{"formula": "triclinic Y6CdTcSi8O28", "sg": "P1", "case": "(101) surface", "xc": "r²SCAN", "surface energy per unit area [J m⁻²]": 1.17}
{"formula": "ZrCoGa2", "sg": "I4mm", "case": "(110) surface", "xc": "r²SCAN", "E_ads(H) from r2SCAN [eV]": -0.80, "E_ads(N) from r2SCAN [eV]": -0.78, "r2SCAN adsorption energy of H relative to that of N [eV]": -0.02}
{"formula": "monoclinic ordered Ba0.5Sr0.5O2", "sg": "C2/m", "xc": "r²SCAN", "G-modulus [GPa]": 43, "Young's modulus E [GPa]": 110}
{"formula": "triclinic Li11CuZr4Nb4Te8O48", "sg": "P1", "xc": "r2SCANh", "calculated bandgap energy [eV]": 1.86}
{"formula": "FePd2", "sg": "I4/mmm", "xc": "r²SCAN", "G-modulus [GPa]": 63, "Young's modulus E [GPa]": 169}
{"formula": "Ta2Si", "sg": "I4/mcm", "case": "(112) surface", "xc": "r²SCAN", "surface energy per unit area [J m⁻²]": 2.66}
{"formula": "Pr3RhTe4", "sg": "P32", "xc": "r2SCAN+rVV10", "remark": "4f moments left out", "net spin moment [μB per atom]": 0.00}
{"formula": "orthorhombic Cs3AgCu2Te2S", "sg": "Cmcm", "case": "copper-site nickel (Ni_Cu)", "xc": "the study of a defect (r2SCAN, against HSE06's band edges)", "energy of formation of the defect with the Fermi energy at the gap centre, in the growth limit that favours it [eV]": 0.78}